Simulation summary

[PBEsol] GaF3 [R-3c], (10-10) surface, 5.7 Å film: electron affinity = 6.06 eV
[PBE+D3] rhombohedral ordered In0.5Ga0.5Se [R3m, #160], 2D sheet, 2 monolayers (remark: doubtful): electron affinity = 4.68 eV
[PBE] tetragonal cadmium indium selenide(101) surface [I-42m, #121], 15.5 Å slab: electron affinity = 4.64 eV
[PBEsol+D3(BJ)] hexagonal gallium selenide [P-6m2, #187], 2D sheet, 3 monolayers: electron affinity = 4.18 eV; vs measured: GaSe (phase not stated): electron affinity 3.35 eV
[PBE] ZnH2O2, neutral Vac_O center in a sheet, 35 atoms per supercell (remark: doubtful): electron affinity = 1.33 eV
[PBE] tetragonal CuBiOTe(100) surface [P4/nmm, #129], 8.1 Å slab: electron affinity = 3.69 eV
[PBE] cubic rubidium fluoride(001) surface [Fm-3m, #225], 10.9 Å slab: electron affinity = 0.70 eV
[r²SCAN] tetragonal sodium borohydride(001) surface [P42/nmc, #137], 14.5 Å slab: electron affinity = 0.53 eV
[PBEsol] rhombohedral ordered NaTa0.5Nb0.5O3(11-20) surface [R-3, #148], 8.2 Å slab: electron affinity = 3.97 eV
[HSE06] tetragonal ordered Sc0.5Al0.5N(110) surface [P4/mmm, #123], 8.6 Å slab: electron affinity = 1.73 eV
[r²SCAN] orthorhombic CsNC(010) surface [Amm2, #38], 11.5 Å slab: electron affinity = 1.08 eV
[LDA] tetragonal PtZnO2 [P4/nmm, #129], 2D sheet, 1 layer thick: electron affinity = 5.32 eV
[PBE] wolframite-type scandium tantalate(001) surface [P2/c, #13], 10.2 Å slab: electron affinity = 3.25 eV
[PBE+D3(BJ)] monoclinic ordered InTe0.5Se0.25S0.25 [Cm, #8], 2D sheet, 1 layer thick (remark: doubtful): electron affinity = 4.16 eV
[PBE+D4] Li4SSe [R-3m], (11-20) surface, 4.2 Å film: electron affinity = 2.00 eV
[HSE06@PBE] monoclinic GaAl2N2As(100) surface [P21, #4], 15.5 Å slab: electron affinity = 3.51 eV
[LDA] 1T-tin diselenide, 2D sheet, 1 layer thick: electron affinity = 5.47 eV; vs measured: SnSe2 (P-3m1): electron affinity 5.18 eV (n-type)
[HSE06] rhombohedral K4BePAs(11-20) surface [R3m, #160], 8.5 Å slab: electron affinity = 2.23 eV
[PBEsol] trigonal indium(III) oxide(0001) surface [P3121, #152], 4.9 Å slab: electron affinity = 5.62 eV; vs measured: In2O3 (Ia-3): electron affinity 4.5 eV
[r²SCAN] orthorhombic silica(010) surface [Pna21, #33], 10.7 Å slab: electron affinity = 3.82 eV; vs measured: SiO2 (phase not stated): electron affinity 0.9 eV
[revPBE] tetragonal Zn2SO(110) surface [P4/mmm, #123], 7.1 Å slab: electron affinity = 4.25 eV
[LDA] ZrO2 [Pca21], (100) surface, 10.5 Å film: electron affinity = 4.29 eV; vs measured: ZrO2 (phase not stated): electron affinity 2.4 eV
[PBE] Al4SiO8 [C2/m], (001) surface, 14.8 Å film: electron affinity = 3.97 eV
[PBEsol] tetragonal AlB2N3(100) surface [I-4m2, #119], 5.4 Å slab: electron affinity = 3.69 eV